Simulation summary

compound	symmetry	system	theory	remark	result
ScTiP	P4/nmm, tetragonal	-	rev-vdW-DF2	-	electronic density of states near the Fermi level (within about 0.2 eV) 0.937 states/eV per atom
La5Cu4Zn	P4/mmm	(110) surface, 7.6 Å film	DFT-HSE06	-	electronic density of states near the Fermi level (within about 0.2 eV) 0.803 states/eV per atom
Sc4RhInGa2(10-10) slab	R-3m, rhombohedral	6.8 Å thick layer	DFT-PBEsol	-	electronic density of states near the Fermi level (within about 0.2 eV) 0.767 states/eV per atom
FeRh4(101) slab	I4/mmm, tetragonal	7.9 Å thick layer	DFT-r2SCAN	not the ground state; doubtful	electronic density of states near the Fermi level (within about 0.2 eV) 1.267 states/eV per atom; spin polarization around the Fermi energy 1.49 %; maximum spin magnetic moment on a single atom 3.416 Bohr magnetons
Ti2Sn	Cmcm, orthorhombic	-	r2SCAN+D3(BJ)	-	electronic density of states near the Fermi level (within about 0.2 eV) 1.082 states/eV per atom
Be6NiZn(11-20) slab	R-3m, rhombohedral	3.7 Å thick layer	r2SCAN+rVV10	-	electronic density of states near the Fermi level (within about 0.2 eV) 0.331 states/eV per atom
CaRuSn	-	slab cut parallel to the (100) plane, thickness ≈ 9 Å, indices referred to the ordered cell	DFT (LDA)	-	electronic density of states near the Fermi level (within about 0.2 eV) 0.703 states/eV per atom
BaAgF6(11-20) slab	R-3m, rhombohedral	7.5 Å thick layer	DFT-PBEsol	-	electronic density of states near the Fermi level (within about 0.2 eV) 0.347 states/eV per atom
NbNiSi	P4/nmm	(100) surface, 8.8 Å film	DFT-HSE06	-	electronic density of states near the Fermi level (within about 0.2 eV) 0.628 states/eV per atom
PdIn2	-	slab cut parallel to the (111) plane, approx. thickness 7 Å, Al instead of the outermost In	DFT-PBEsol	doubtful	electronic density of states near the Fermi level (within about 0.2 eV) 0.414 states/eV per atom
Ta5W4Cu	P4/mmm, tetragonal	-	r2SCAN+SOC	-	electronic density of states near the Fermi level (within about 0.2 eV) 0.796 states/eV per atom
V2MoAu	P4/mmm, tetragonal	-	r2SCAN+D3(BJ)+SOC	-	electronic density of states near the Fermi level (within about 0.2 eV) 1.047 states/eV per atom; Fermi velocity averaged over the Fermi surface 2.650 10⁵ m/s
YCu2As2(11-20) slab	P-3m1, trigonal	6.0 Å thick layer	r2SCAN+SOC	-	electronic density of states near the Fermi level (within about 0.2 eV) 0.651 states/eV per atom
La2Ni2Ga(100) slab	Cmmm, orthorhombic	5.9 Å thick layer	DFT-r2SCAN	-	electronic density of states near the Fermi level (within about 0.2 eV) 0.907 states/eV per atom
TiVGe(100) slab	Pnma, orthorhombic	13.2 Å thick layer	DFT-PBEsol	doubtful: the cells may be in different spin or electronic states, so their differences needn't come from the stated change	electronic density of states near the Fermi level (within about 0.2 eV) 0.816 states/eV per atom
Ti5WGe2Si2(010) slab	Cmmm, orthorhombic	6.5 Å thick layer	DFT-PBEsol	-	electronic density of states near the Fermi level (within about 0.2 eV) 0.812 states/eV per atom